{"compound": "AsSbSeTe2", "system": "two-dimensional crystal, +1.5% in-plane biaxial strain", "method": "PBEsol", "theoretical smallest direct gap [eV]": 0.854}
{"compound": "Hf2TiVO8", "space_group": "P2/m", "system": "shear strain of +1.5% between the [001] and [010] directions", "method": "SevenNet-0 (machine-learned potential)", "energy relative to the unstrained cell [meV/atom]": 0.638, "shear stress [GPa]": 1.175}
{"compound": "Ge3Si3N8", "space_group": "Pm", "system": "+1% biaxial strain parallel to (100)", "method": "PBE", "volume [Å³ per atom]": 11.9}
{"compound": "vacancy-ordered double perovskite rubidium hexachlorostannate", "space_group": "Fm-3m", "method": "PBEsol", "remark": "doubtful", "hole mass (harmonic mean over directions) [m_e]": 1.446}
{"compound": "rutile chromium dioxide", "method": "PBE", "density of states within about 0.2 eV of the Fermi level [states/eV per atom]": 0.237, "spin polarisation near the Fermi level [%]": 100, "largest spin moment on one atom [μB]": 1.887}
{"compound": "Zn2PH", "space_group": "P-6m2", "method": "r2SCAN", "formation energy [eV per atom]": 0.09}
{"compound": "ZrTa2N3", "space_group": "C2/m", "system": "+1.5% uniaxial strain along [001]", "method": "PBE", "density of states within about 0.4 eV of the Fermi level [states/eV per atom]": 0.396, "energy relative to the unstrained cell [meV/atom]": 2.489, "uniaxial stress, positive in tension [GPa]": 4.505}
{"compound": "Cu6AsPO8", "space_group": "P23", "method": "vdW-DF", "volume [Å³ per atom]": 12.2}